CoNi2Cu5 (Pm), neutral Ni vacancy (next to 1 Co, 7 Cu and 4 Ni), 32-atom cell
functional: HSEsol
D(E) averaged from about 0.4 eV below to about 0.4 eV above E<sub>F</sub>: 0.256 states/eV per atom
spin polarisation of the electronic states near the Fermi level: -16.06 %
total spin magnetic moment of the cell: 13.74 Bohr magnetons
maximum site-projected spin moment: 2.218 Bohr magnetons

tetragonal ZnNiTi<sub>4</sub> (P4/mmm), (101)-oriented surface, 11.4 Å film
functional: DFT-r2SCAN
average nearest-neighbor distance: 2.621 Å
geometric slab thickness excluding atomic radii: 10.25 Å
shortest interatomic distance: 2.460 Å

trigonal Fe<sub>2</sub>Cu<sub>2</sub>Sr<sub>3</sub>As<sub>4</sub> (P-3m1), neutral arsenic-on-iron antisite defect, 33-atom cell
functional: DFT-r2SCAN
D(E) averaged from about 0.4 eV below to about 0.4 eV above E<sub>F</sub>: 0.303 states/eV per atom
spin polarisation of the electronic states near the Fermi level: -21.08 %
total spin magnetic moment of the cell: 16.27 Bohr magnetons
maximum site-projected spin moment: 3.190 Bohr magnetons

B1 ScP, tellurium on the phosphorus site, 1 in 27
functional: DFT-PBEsol
D(E) averaged from about 0.4 eV below to about 0.4 eV above E<sub>F</sub>: 0.151 states/eV per atom

monoclinic Al<sub>3</sub>In<sub>2</sub>P<sub>2</sub>Sb<sub>3</sub> (Cm), neutral oxygen interstitial, 30-atom cell, from the pure elements
functional: DFT-r2SCAN
formation enthalpy: -3.23 eV

Ag2GeTe3 (Imm2)
functional: DFT-r2SCAN
average volume per atom: 31.4 A^3/atom

monoclinic ZnPdNa<sub>2</sub>O<sub>4</sub> (P2/m)
functional: DFT-HSE06
theoretical energy band gap: 1.76 eV

W (Pm-3n), Cu substituting for W (12-fold site), 1 in 32
functional: DFT-PBEsol
energy of substitution: 0.98 eV

cubic Zn<sub>40</sub>Fe<sub>4</sub>TiZr (F-43m)
functional: DFT-HSE06
ΔH<sub>f</sub>: 0.03 eV per atom

cubic NbTi<sub>3</sub>N<sub>4</sub> (Pm-3m)
functional: DFT-r2SCAN
unit-cell edge length a: 4.285 Å

monoclinic Al<sub>3</sub>Cu<sub>6</sub>Eu<sub>2</sub>Ba (C2/m)
functional: DFT-r2SCAN
average volume per atom: 21.0 A^3/atom

orthorhombic Pt<sub>3</sub>Ni<sub>2</sub>Pd<sub>4</sub> (Fmm2)
functional: DFT-r2SCAN
remark: doubtful
mixing enthalpy with respect to I4/mmm Pd<sub>4</sub>Ni<sub>5</sub> and I4/mmm Pd<sub>4</sub>Pt<sub>5</sub>: -37.59 meV/atom

MgSc6Ir5 (Immm)
functional: DFT-r2SCAN
D(E) averaged from about 0.4 eV below to about 0.4 eV above E<sub>F</sub>: 0.337 states/eV per atom

monoclinic Mo<sub>2</sub>AsS<sub>2</sub> (P2<sub>1</sub>/m)
functional: PET-OMAD-S (machine-learned potential)
bulk elastic modulus: 105 GPa

Sc3Hf2ZrN6 (C2/m), (010) surface, 9.5 Å film
functional: HSEsol
D(E) averaged from about 0.2 eV below to about 0.2 eV above E<sub>F</sub>: 0.369 states/eV per atom

orthorhombic Zn<sub>2</sub>NiSc<sub>3</sub> (Cmmm), (100)-oriented surface, 11.6 Å film
functional: DFT (LDA)
theoretical energy band gap: 0.00 eV